Computed values

4H-SiC (P63mc) with Ga on 2.08% of the C sites (1.0×10²¹ cm⁻³), periodic array of neutral dopants, site beside 4 Si (hexagonal), at the undoped r2SCAN lattice, site symmetry 3m by DFT (r2SCAN) (remark: not checked against measurements; another form is close in energy, and other methods may prefer it) → average relative change in lattice parameter for an unconstrained cell 0.568 %, strain along the c axis if the cell were allowed to relax 0.701 %, eigenstrain perpendicular to the c axis 0.502 %, dopant lattice expansion coefficient β = (Δa/a)/N 5.64 Å^3, calculated ΔEg from dopant-induced strain only -0.009 eV
helium–chlorine neutral-atom pair in isolation, lowest state found, E(AB) − E(A) − E(B) by scalar-relativistic Hartree-Fock (remark: not checked against measurements) → interaction energy at a separation of 2 Å 0.482 eV, interaction energy at a separation of 2.2 Å 0.234 eV, interaction energy at a separation of 2.4 Å 0.111 eV, interaction energy at a separation of 2.6 Å 0.052 eV
ligand redistribution VOCl3(g) + BH3(g) → VH(O)Cl2(g) + BH2Cl(g) by ωB97M-V//ωB97X-D3(BJ) → Eckart tunnelling factor κ at 100 °C for the highest TS 1, Eckart tunnelling factor κ at 200 °C for the highest TS 1, Eckart tunnelling factor κ at 300 °C for the highest TS 1, Eckart tunnelling factor κ at 400 °C for the highest TS 1
amorphous indium gallium zinc oxide with an atomic ratio of In:Ga:Zn = 2:1:2, Zn atom (bonded to 4 O; 3.97 Å from the defect) at interstitial H (charge -1; as H on metal; nearest metals Zn at 1.6 Å, Zn at 1.7 Å, Ga at 2.8 Å, Zn at 3.3 Å and Ga at 3.3 Å) by LAK on r2SCAN geometries (remark: such values missed their lab check; a learned potential made the glass; usually not the lowest form at this charge) → C_Q(⁶⁷Zn) -19.9 MHz
Hf2CuSi4 [Cmcm], r2SCAN structure, axes c < a < b by r2SCAN + Boltzmann transport with a constant mean free path (remark: not checked against measurements) → transverse orbital magnetoresistance Δρ/ρ at Bλ = 100 T nm (averaged over three axes) 3.4 %, transverse orbital magnetoresistance Δρ/ρ at Bλ = 1000 T nm (averaged over three axes) 90 %, three-axis-averaged longitudinal orbital magnetoresistance at Bλ = 100 T·nm 1.5 %, three-axis-averaged longitudinal orbital magnetoresistance at Bλ = 1000 T·nm 22 %
CHF2CF2⁻(g) → CHF2⁻(g) + CF2(g), parent molecule: 1,1,2,2-tetrafluoroethyl radical by ωB97M-V//ωB97X-D3(BJ) (remark: not checked against measurements) → D(0 K) 3.17 eV
elementary step O2* → 2O* on Ru(0001) in the presence of 2.9 C2H5* per nm², slab area 1.02 × 10⁻¹⁴ cm² per cell by optB88-vdW//rev-vdW-DF2 (remark: the same calculation in rev-vdW-DF2 missed its lab check on clean surfaces' barriers; the layer rearranges into a higher form than its reference, and a lower one may exist; the search may have missed a lower arrangement of the layer; any barrier to entering the layer is left out; no saddle, as the path falls straight to the products) → apparent barrier along the proposed path, referenced to the gas-phase reactant -2.28 eV
diamond cubic silicon [Fd-3m], Ga–Sn complex (Ga_Si–Sn_Si), charge 0, spin 1/2, about C3v symmetry, nucleus: Si with 4 Si at 2.35 to 2.36 Å, 3.87 Å from the atom with the most spin, mean of 3 alike by hybrid DFT (HSE06) (remark: probably depends on the cell's size) → Voronoi spin population of the atom 0.028 electrons, s-orbital spin population in the atom's PAW sphere 0.001 electrons, PAW-sphere p spin population of the atom 0.012 electrons, Nd↑ − Nd↓ in the atom's PAW sphere 0.001 electrons
aqueous cleavage of the Si-C bond of Si(OH)3-CH2NH2 (a cluster model of a low-k film, as made or after a plasma) by F⁻, microsolvated by 3 extra waters, 1 mol/L etchant, associative route by ωB97M-V/SMD//B3LYP-D4 (remark: this method missed its lab check) → Gibbs free energy of the reactant complex relative to the separated reactants at 25 °C 15.4 kJ mol⁻¹, Gibbs energy of activation Δ‡G for TS1 measured from the isolated reactants (formation of the Si-F bond, 25 °C) 67.9 kJ mol⁻¹, Gibbs free energy change for forming the intermediate adduct from the separated reactants at 25 °C 52.2 kJ mol⁻¹, ΔG of TS2 vs. separated reactants (Si–C cleavage + H transfer, 25 °C) 112.1 kJ mol⁻¹, free energy of the product complex with respect to the isolated reactants at 25 °C -81.4 kJ mol⁻¹
dissociative electron attachment to gas-phase In(SH) giving In⁻ + SH by ωB97M-V//ωB97X-D3(BJ) (remark: not checked against measurements; an atom's spin-orbit lowering may be too small) → thermochemical onset at 0 K 2.95 eV
gaseous RuF(CO), name: carbonylfluororuthenium by CCSD(T)//ωB97X-D3(BJ) (remark: not checked against measurements) → vertical first electron affinity 2.10 eV, adiabatic electron affinity (EA_a) 2.35 eV, vertical detachment energy (VDE) of the anion 2.51 eV
low quartz (silica), As–O complex (As_Si–O_i), charge -1, atom: O with 1 Si at 1.70 Å and 1 As at 1.79 Å, part of the defect by r2SCAN ΔSCF (remark: such values missed their lab check) → O 1s binding energy shift with respect to the pristine bulk -2.47 eV, initial-state contribution to the O 1s core-level shift relative to the perfect crystal -1.73 eV, final-state contribution to the O 1s core-level shift relative to the perfect crystal -0.74 eV